GGA-PBEsol run on C interstitial at the asymmetric Σ23 (5 -14 3)/(-5 -13 6) grain boundary in bcc Mo (40.5° misorientation), MLFF-screened site, rank 8 out of 82 counting from the most stable, areal solute concentration 0.66 atoms/nm² (remark: not checked against measurements) finished: E_seg relative to the most stable site in bulk Mo (negative if bound) = -1.95 eV